{"compound": "Tl2Sr2NpO6", "space_group": "C2/m, no. 12", "method": "r2SCAN shifted to the HSE06 gap", "index of refraction at 589 nm along a principal axis tilted 33° from a": 2.08, "refractive index n for 589 nm light polarised at 50° to the c axis": 2.11, "index of refraction for b-polarized light (589 nm)": 2.15}
{"compound": "yavapaiite-type BaGe(PO4)2", "method": "r2SCAN", "average volume of barium atoms by Bader partitioning [Å^3]": 24.7, "average volume of germanium atoms by Bader partitioning [Å^3]": 5.7, "average volume of phosphorus atoms by Bader partitioning [Å^3]": 2.8, "average volume of oxygen atoms by Bader partitioning [Å^3]": 14.8}